First-principles data

compound; symmetry; functional; formation energy [eV per atom]
strontium silver fluoride (SrAg2F4); Cmmm; DFT-r2SCAN; -2.40
intermetallic Mn2FePt; I-4m2; DFT-r2SCAN; -0.33
cesium sodium molybdenum bromide (CsNaMoBr6); P312; r2SCAN+U+rVV10; -1.19
cesium gold iodide (Cs4AuI7); C2/m; r2SCAN+rVV10; -1.17
terbium manganese germanide (TbMn2Ge2); I4/mmm; DFT-r2SCAN; -0.60
Ca3BiSb; Pmmn; r2SCAN+rVV10; -1.11
YNbO4 (yttrium niobate); C2/m; DFT-r2SCAN; -3.35
CoGa2IO8; Cmmm; DFT-r2SCAN; -1.19